Crystal; Space group; Case; Theory; Remark; Surface energy σ [J m-2]
La3AgAl3Ge2 (10-10) surface; P-62m; 6.3 Å film; HSE03; doubtful: it includes the strain energy of another functional's geometry; 1.0
NbCo2 (10-10) surface; P63/mmc; 8.2 Å film; PET-OMat-S (machine-learned potential); -; 2.5
Nb10Mo; C2/m; (001) surface, 18.5 Å film; hybrid DFT (HSE06); doubtful: it includes the strain energy of another functional's geometry; 2.6
Cr2Ta2C3 (110) surface; C2/m; 8.6 Å film; PET-OMat-S (machine-learned potential); -; 2.7
FrTlCl3 (110) surface; Fm-3m; 7.8 Å film; r2SCAN+D4; -; 0.2
La2Sb; P4/nmm; (100) surface, 9.2 Å film; PET-OMat-S (machine-learned potential); -; 0.7
ZnIr2Sn2 (11-20) surface; P-3m1; 8.7 Å film; DFT (r2SCAN); -; 1.2
Sc4Zn3Si (10-10) surface; R-3m; 6.7 Å film; PET-OMat-S (machine-learned potential); -; 1.3
ScTiIrNi (110) surface; F-43m; 8.8 Å film; rev-vdW-DF2; doubtful: it includes the strain energy of another functional's geometry; 1.7
ZrTa2WC4; R3m; (11-20) surface, 7.9 Å film; optB88-vdW; doubtful: it includes the strain energy of another functional's geometry; 3.3
WMoRu6 (10-11) surface; P-3m1; 8.3 Å film; DFT (r2SCAN); -; 3.0
scheelite-type EuVO4 (001) surface; -; 8.5 Å film; DFT (r2SCAN); -; 0.8
MgZn2S3; Imm2; (010) surface, 17.4 Å film; hybrid DFT (HSE06); -; 0.5
TiMoAlC (11-20) surface; P63mc; 7.5 Å film; HISS; doubtful: it includes the strain energy of another functional's geometry; 2.8
AgCu (101) surface; P4/nmm; 8.3 Å film; hybrid DFT (HSE06); doubtful: it includes the strain energy of another functional's geometry; 1.1
Ti3Sb (111) surface; Pm-3m; 4.7 Å film; DFT (PBEsol); -; 1.5